DFT results

compound & space group & method & remark & volume [Å³/atom] \\
\hline
ZrTi$_{2}$V$_{6}$ & No. 12 & r2SCAN meta-GGA & doubtful: the cell may not be fully relaxed & 15.1 \\
ordered Sn$_{0.5}$Si$_{1.5}$GeC & No. 115 & r2SCAN meta-GGA & - & 16.4 \\
Ca$_{2}$CrAs$_{3}$ & No. 2 & DFT-LDA & - & 20.9 \\
HfAu$_{4}$Zn & No. 12 & r2SCAN meta-GGA & - & 17.5 \\